First-principles data

Calculations on the Mg-P pair (Mg(Si)–P(Si)) in 4H-silicon carbide (4H polytype, charge 0, spin 1/2, on the quasi-cubic site of Si and the quasi-cubic site of Si, about C1 symmetry, nucleus: C with 4 Si at 1.88 to 1.90 Å, 2.88 Å from the atom with the most spin) with r2SCAN on HSE06 geometries (remark: in a test radical the isotropic part was over 25% off the all-electron value) yield a ¹³C isotropic hyperfine parameter a_iso of 18.5 MHz and a dipolar part of the ¹³C hyperfine interaction, (A∥ − A_iso)/2 of 6.34 MHz.
Calculations on the O-Sn pair (O(C)–Sn(C)) in cubic diamond (carbon) (charge -1, spin 1/2, about C1 symmetry, nucleus: C with 4 C at 1.48 to 1.56 Å, 1.48 Å from the atom with the most spin) with PBEsol on HSE06 geometries yield a ¹³C isotropic hyperfine parameter a_iso of -16.2 MHz, a dipolar part of the ¹³C hyperfine interaction, (A∥ − A_iso)/2 of 1.75 MHz and a local spin population from Voronoi analysis of 0.011 electrons.